Calculated properties

CaBr2 (Pnnm) (on the lattice of CaCl2) was studied in DFT (r2SCAN), where its calculated E_g equals 4.85 eV.
Within DFT (PBEsol), GeNiSi (F-43m) (-2% biaxial strain in the (001) plane) is found to have a calculated E_g of 0.00 eV.